DFT results

atomic H adsorbed on Co/Si-terminated CoSi(100) precovered with 2.6 acac per nm², 1.56 nm² cell, acac: acetylacetonate by optB88-vdW//rev-vdW-DF2 (remark: the same calculation in rev-vdW-DF2 missed its lab check on clean surfaces; the clean surface's cell may differ in width) → adsorption energy difference from the bare surface (positive if weaker) 0.10 eV